Computed values

a shorted capacitor of polar (Pca21) Hf0.5Zr0.5O2 (111) between Rh(111) electrodes, 6 cation planes thick, ordered alloy, fcc Rh strained to fit the film, abrupt single-domain model, polarization counted from cubic fluorite, polarized from bottom to top, with one O vacancy just above cation plane 4 from the bottom (by its place in the cubic fluorite), on a site that is fourfold in the bulk, one per 45 Å², neutral cell by r²SCAN+rVV10 (remark: not checked against measurements) → E$_f$(vacancy) (vs. O$_2$ at 0 K, uncorrected) 6.48 eV, electron donation from the defect to the bottom electrode (BE) atoms by Bader partitioning 0.05, excess Bader electron count due to the defect, summed over the top electrode's own atoms 0.12